Simulation summary

MACE-MPA-0 (machine-learned potential) predicts that hexagonal ScPdGa in P-6m2 has a minimum optical phonon frequency ω_min at the Γ point (imaginary modes negative) of 80.44 cm⁻¹.
PBEsol gives hexagonal Nb4C2SiGe in P-6m2 a minimum optical phonon frequency ω_min at the Γ point (imaginary modes negative) of 106.1 cm⁻¹.